Simulation summary

| Formula | Space group | Theory | Heat of formation [eV atom⁻¹] |
|---|---|---|---|
| monoclinic In2Sb2Te3SSe2 | Pm | SCAN+rVV10 | -0.17 |